At the rev-vdW-DF2 level, (benzene)(1,3-cyclohexadiene)ruthenium adsorbed on bare W(110) (coverage 0.88 per nm², intact) (remark: partly dissociated, with a bond stretched by over 18%) shows a shortest Ru-W bond length between adsorbate and surface of 2.38 Å.